First-principles data

1. monoclinic HfO2, Cu–Y complex (Cu_i–Y_Hf), charge +1, spin 1/2, about C1 symmetry, nucleus: O with 1 Cu at 1.90 Å, 2 Hf at 2.13 to 2.14 Å and 1 Y at 2.30 Å, 1.9 Å from the atom with the most spin: DD-PBE0 on HSE06 geometries (remark: the sign means little, as η is near 1) ¹⁷O NQCC -3.99 MHz
2. alpha-Al2O3 [R-3c], Y on Al's site next to Zn on Al's site, charge +1, spin 1, about C1 symmetry, nucleus: O with 3 Al at 1.89 to 1.96 Å, 2.79 Å from the atom with the most spin: r2SCAN on HSE06 geometries ¹⁷O NQCC -9.15 MHz, N↑ − N↓ in the atom's Voronoi cell 0.604 electrons
3. β-Ga2O3, O–In complex (O_i–In_Ga), charge -1, spin 1/2, on the Ga site with 6 O at a mean 2.00 Å, about C1 symmetry, nucleus: O with 3 Ga at 1.86 to 1.92 Å, 2.15 Å from the atom with the most spin: r2SCAN on HSE06 geometries (remark: this charge is never the stable one) ¹⁷O NQCC 3.56 MHz, N↑ − N↓ in the atom's Voronoi cell 0.180 electrons
4. monoclinic ZrO2 [P21/c, #14], Nb-on-Zr substitution, charge 0, spin 1/2, about C1 symmetry, nucleus: O with 2 Zr at 2.07 to 2.08 Å and 1 Nb at 2.08 Å, 2.08 Å from the atom with the most spin: r2SCAN on HSE06 geometries (remark: the sign means little, as η is near 1) ¹⁷O NQCC 0.91 MHz